Simulation summary

an O vacancy near the interface of HfO2 on Si(001), 6.5 Å into the amorphous HfO2 from interface 1, the upper (001) face of Si against HfO2, at a site bonded to 3 Hf; HSE (remark: one site in one model; a lower structure may be missing; this method missed its lab check; includes rebonding); mass-weighted displacement ΔQ between the charge states (+2/+1): 5.8 amu^½ Å
monoclinic hafnium(IV) oxide (P2_1/c), Mo_i, total magnetic moment 2 μB for q = +2 and 1 μB for q = +1, metastable configuration at q = +1; r²SCAN; mass-weighted displacement ΔQ between the charge states (+2/+1): 2.27 amu^½ Å; largest displacement of an atom between the charge states (+2/+1): 0.10 Å
hexagonal lanthanum sesquioxide (P-3m1), Zr_La, total magnetic moment 0 μB for q = +1 and 1 μB for q = 0, metastable configuration at q = +1; r²SCAN; mass-weighted displacement ΔQ between the charge states (+1/0): 2.62 amu^½ Å; largest displacement of an atom between the charge states (+1/0): 0.13 Å
β-Si3N4 (P63/m), Re on Si's site, net spin 1 μB at charge 0 and 0 μB at charge -1; DD-r²SCAN; mass-weighted displacement ΔQ between the charge states (0/-1): 1.73 amu^½ Å; largest displacement of an atom between the charge states (0/-1): 0.11 Å
zinc-blende gallium monoarsenide, P_Ga, spin state with total moment 0 μB for defect charge +2 and 1 μB for defect charge +1; HISS; mass-weighted displacement ΔQ between the charge states (+2/+1): 2.21 amu^½ Å; largest displacement of an atom between the charge states (+2/+1): 0.11 Å
zinc-blende SiGe (F-43m), B on Ge's site next to a vacancy of Si, an ordered alloy, net spin 0 μB at charge +1 and 1 μB at charge 0; HSE; mass-weighted displacement ΔQ between the charge states (+1/0): 3.84 amu^½ Å; largest displacement of an atom between the charge states (+1/0): 0.26 Å
interface-adjacent H interstitial at the coherent Al0.25Ga0.75N/GaN(0001) heterointerface, 2.7 Å into the GaN from interface 1, the Ga face, (0001), of GaN against Al0.25Ga0.75N, bonded to 1 Ga + 1 N at charge +1, bonded to 3 Ga at charge -1; HSE (remark: one site in one model; this method missed its lab check; includes rebonding); mass-weighted displacement ΔQ between the charge states (+1/-1): 7.6 amu^½ Å
O_i at the a-SiO2/a-InGaZnO4 interface (model no. 2), interface 2, 1.1 Å inside the a-InGaZnO4, the +2 charge state binding to 2 In and 1 Zn, the -2 state to 2 In and 1 Zn; HSE (remark: one site in one model; a metastable level; the glass itself may hold the carrier; the defect moves or rebonds away from this site; not converged with the cell's size; this method missed its lab check; includes rebonding); mass-weighted displacement ΔQ between the charge states (0/-1): 21.7 amu^½ Å